First-principles data

Crystal  Space group  Method  Remark  Lead of parallel spins over the best other order [meV per magnetic atom]
V$_{2}$CuO$_{6}$  P$\bar{1}$  r2SCAN+U  the magnetic order is undecided  -0.4